Within r2SCAN+rVV10, a single Mn adatom on Ru(0001) is found to have a d_min(adatom–Ru) at the saddle point of the lowest-energy hopping path of 2.48 Å, a vertical distance above the clean surface's outermost atom at the saddle of the minimum-barrier hop of 2.04 Å, an atoms-in-molecules (AIM) charge at the saddle point of the minimum-barrier hop of 0.60 e and an absolute Hirshfeld spin moment of the adatom at the saddle point of the easiest hop of 4.55 μ_B.